Within rev-vdW-DF2, Rh(cyclo[CCHCHCHCH])(C2H4)2* on the Rh(100) surface (remark: an adsorbate's ring lies on the surface, and has nearly left its metal) is found to have a net Bader charge on the adsorbate of -0.29 e, a work function change on adsorption (one adsorbate per 1.82 nm²) of -0.76 eV and a highest harmonic wavenumber of the adsorbate of 3110 cm-1.